DFT results

Compound & Space group & System & Theory & Result \\
\hline
CdPd₂Pt₂ & Immm, orthorhombic & - & PBEsol & Debye temperature from elastic wave velocities 269.6 K \\
Al₂BaO₉Sr₂Zr & P3̄m1, trigonal & - & r²SCAN & D(E) averaged from about 0.4 eV below to about 0.4 eV above EF 0.619 states/eV per atom; highest Γ-point phonon frequency of the simulation cell 774.8 1/cm; ΔE_mix vs. P3̄m1 Sr₃ZrAl₂O₉ and P3̄m1 Ba₃ZrAl₂O₉ 9.040 meV atom⁻¹ \\
CdPdRhZn & F4̄3m, cubic & - & SCAN+rVV10 & volume per atom 14.9 Å3/atom \\
Co₃PdRh & Cmmm, orthorhombic & - & PBEsol & density ρ 10.67 g/cm3; average nearest-neighbour interatomic distance 2.486 Å; lattice parameter a 3.690 Å; lattice parameter b 17.54 Å; unit-cell edge length c 3.713 Å; mean bond length at the Rh site for 12-fold coordination 2.647 Å \\
Al₂CaP₂ & R3̄m, rhombohedral & - & WC & volume per atom 21.2 Å3/atom \\
HOSeY & P2₁/m, monoclinic & -4.5% equibiaxial strain in (001), other strain components zero & MACE-MPA-0+D3(BJ) (machine-learned potential) & lowest zone-center optical phonon frequency (negative if imaginary) 86.92 1/cm \\
Ti6AlIn2N3 & C2/m & - & r²SCAN & heat of formation -1.19 eV atom⁻¹ \\
zirconium germanate & Cmmm, orthorhombic & +3% equibiaxial strain in (001), other strain components zero & PBEsol & lowest zone-center optical phonon frequency (negative if imaginary) 148.1 1/cm \\